Within MACE-MPA-0 (machine-learned potential), Ir2NbO8Ti [Cmmm] is found to have a V/N of 11.4 Å³/atom.